{"formula": "intermediate in the aqueous cleavage of the Si-C bond of Si(OH)3-CH3 (a cluster model of a low-k organosilicate) by HF", "case": "6 further explicit waters, etchant at 1 mol/L, associative path; at this point: adduct", "xc": "B3LYP-D4/C-PCM", "r(Si–C_leaving) [Å]": 1.863, "internuclear separation R(Si–F) of the new bond [Å]": 1.706, "angle of the new bond relative to the bond to the leaving group [degrees]": 97}
{"formula": "second intermediate in the aqueous cleavage of the Si-C bond of SiF3-C≡CH (a cluster model of a low-k film, as made or after a plasma) by water", "case": "3 further explicit waters, in pure water, associative path; at this point: adduct", "xc": "B3LYP-D4/C-PCM", "r(Si–C_leaving) [Å]": 1.846, "internuclear separation R(Si–O) of the new bond [Å]": 1.685, "angle of the new bond relative to the bond to the leaving group [degrees]": 121}